Simulation summary

| Crystal | Symmetry | System | Theory | Remark | Result |
|---|---|---|---|---|---|
| Fe5Cu4Pt | P4/mmm | - | PBEsol | - | volume 11.8 Å³/atom |
| rhombohedral ScIn2AlO6 | R3 | - | PBEsol | - | computed Eg 2.81 eV |
| cubic LiBiHfTiO6 | F-43m | at p = 9 GPa | PBEsol | - | volume 11.8 Å³/atom |
| orthorhombic CoNiGeSi | Pmm2 | -0.75% [100] uniaxial strain | PBEsol | - | distance from Ge to its farthest first-shell neighbor 2.908 Å; ⟨ε⊥⟩ 0.287 % |
| tetragonal KCuH3 | I4/mcm | ε_biax = +3% in the (001) plane | PBE | doubtful | minimum optical phonon frequency ω_min at the Γ point (imaginary modes negative) -77.70 1/cm |
| tetragonal SnZnSSe | P4/mmm | - | r²SCAN | - | volume 21.6 Å³/atom |
| orthorhombic Sr4Fe6WO16 | Fmm2 | - | PBE+U | - | volume 18.9 Å³/atom |
| hexagonal WPBr | P-6m2 | - | PET-MAD-S 1.6 (machine-learned potential) | doubtful: it includes the strain energy of another functional's geometry | formation energy per atom 0.16 eV per atom |